First-principles data

We ran binary-encounter-Bethe (BEB) theory on G0W0 levels//ωB97X-D3(BJ) on gaseous W(CO)4(N2) (name: tetracarbonyl(dinitrogen)tungsten) (remark: not checked against measurements) and found that its Maxwellian EII rate coefficient at kT_e = 2 eV is 1.1e-15 m³/s, its Maxwellian EII rate coefficient at kT_e = 3 eV is 6.3e-15 m³/s, its Maxwellian EII rate coefficient at kT_e = 5 eV is 3.2e-14 m³/s and its Maxwellian EII rate coefficient at kT_e = 10 eV is 1.5e-13 m³/s.
When an O atom (neighbours Ga at 1.86 Å (which has 4 O), Ga at 1.87 Å (3 O), Zn at 2.00 Å (4 O); 3.33 Å from the defect) at an O vacancy holding one H (charge 0; as H on metal; the missing O was bonded to 1 Ga and 2 Zn; nearest metals Zn at 1.7 Å, Ga at 1.8 Å, Zn at 2.1 Å, Zn at 3.1 Å and Zn at 3.2 Å) in amorphous multicomponent oxide with In, Ga and Zn cations in a mole ratio of 1:1:4 is calculated with r2SCAN (remark: not checked against measurements; a learned potential made the glass; it may ionize in a larger cell; this form is never the stable one in HSE06), the isotropic ¹⁷O hyperfine constant a_iso is -61.2 MHz, the ¹⁷O hyperfine principal value (smallest in magnitude) is -48.9 MHz, the ¹⁷O hyperfine coupling Ayy (intermediate-magnitude principal value) is -49.2 MHz and the oxygen-17 principal hyperfine parameter A of largest magnitude is -85.5 MHz.
When a freestanding (101)-oriented tetragonal ZrO2 (P42/nmc) thin film with a thickness of 6 cation layers (3.6 × 3.6 × 5.2 Å indexing cell, bare, 1 Zr replaced by Ce per 45 Å² cell, dopants in the second cation layer) is calculated with one-shot HSE06 on r2SCAN+rVV10 orbitals and geometries (remark: the same calculation in r2SCAN+rVV10 missed its lab check), the Ce segregation energy relative to the film centre, negative when favourable is -0.048 eV per Ce.
When the etch step *OH + *OH → *O + H2O(g) (H2O forming from OH and a neighbouring OH; once the site has reacted with 2 HF) on uncovered monoclinic HfO2 (-111) (1.31 nm² supercell) is calculated with rev-vdW-DF2//r2SCAN+rVV10 (remark: not checked against measurements; a higher saddle may lie on the way; the initial surface may have a lower form; the reference surface relaxed to a lower form; the saddle covers only a later part of the step), the reaction barrier is 1.60 eV.